1. gas-phase reaction InMe2(OiPr) → InMe(OiPr) + Me: r²SCAN-D4//PBE0-D3(BJ) (remark: not checked against measurements) bond dissociation enthalpy, ΔH_298 229.4 kJ/mol
2. the gas-phase reaction WOBr4 → WOBr3 + Br: CCSD(T)//PBE0-D3(BJ) bond dissociation enthalpy, ΔH_298 201.2 kJ/mol
3. the gas-phase reaction VO(NEt2)3 → VO(NEt2)2 + NEt2: r²SCAN-D4//PBE0-D3(BJ) (remark: not checked against measurements) bond dissociation enthalpy, ΔH_298 286.6 kJ/mol
4. the gas-phase reaction Co(MeCp)(cod) → Co(cod) + MeCp, cod: 1,5-cyclooctadiene: r²SCAN-D4//PBE0-D3(BJ) (remark: not checked against measurements) bond dissociation enthalpy, ΔH_298 388.9 kJ/mol
5. gas-phase reaction MnH(CO)5 → MnH(CO)4 + CO: r²SCAN-D4//PBE0-D3(BJ) (remark: this method missed its lab check) bond dissociation enthalpy, ΔH_298 202.3 kJ/mol
6. the gas-phase reaction ZrCl3(acac) → ZrCl3 + acac, acac: acetylacetonato: CCSD(T)//PBE0-D3(BJ) (remark: not checked against measurements) bond dissociation enthalpy, ΔH_298 499.6 kJ/mol
7. gas-phase reaction SiMe3(OH) → SiMe3 + OH: CCSD(T)//PBE0-D3(BJ) (remark: not checked against measurements) bond dissociation enthalpy, ΔH_298 545.2 kJ/mol
8. the gas-phase reaction GaCl2(SH) → GaCl2 + SH: ωB97M(2)//PBE0-D3(BJ) (remark: not checked against measurements) bond dissociation enthalpy, ΔH_298 339.9 kJ/mol
9. gas-phase reaction GeMe3(OiPr) → GeMe2(OiPr) + Me: ωB97M-V//PBE0-D3(BJ) bond dissociation enthalpy, ΔH_298 333.7 kJ/mol, Gibbs energy change on reaction at 298 K and 1 bar 285 kJ/mol, Gibbs energy change on reaction at 500 K and 1 bar 251 kJ/mol, Gibbs energy change on reaction at 700 K and 1 bar 217 kJ/mol
10. gas-phase reaction Zn(acac)2(py) → Zn(acac)2 + pyridine, acac: acetylacetonato, py: pyridine: ωB97M-V//PBE0-D3(BJ) (remark: not checked against measurements) bond dissociation enthalpy, ΔH_298 45.3 kJ/mol, Gibbs energy change on reaction at 298 K and 1 bar -1 kJ/mol, Gibbs energy change on reaction at 500 K and 1 bar -34 kJ/mol, Gibbs energy change on reaction at 700 K and 1 bar -68 kJ/mol
11. gas-phase reaction FeCpEt(CO)2 → FeCp(CO)2 + Et: PBE0-D3(BJ) bond dissociation enthalpy, ΔH_298 152.9 kJ/mol, reaction entropy ΔS_r (298 K, 1 bar) 205 J/(mol K)
12. gas-phase reaction GaFCl2 → GaFCl + Cl: PBE0-D3(BJ) (remark: not checked against measurements) bond dissociation enthalpy, ΔH_298 395.4 kJ/mol, reaction entropy ΔS_r (298 K, 1 bar) 139 J/(mol K)